AsAuS4 (P-1), neutral gold vacancy (site 1 of 2), supercell size: 36 atoms by LDA → calculated largest energy gap near the Fermi level 0.558 eV, calculated E_gap (HOMO-LUMO) 0.212 eV
Al3HfNiPt2Zr2 (Amm2) by PBEsol → volume 16.7 Å³/atom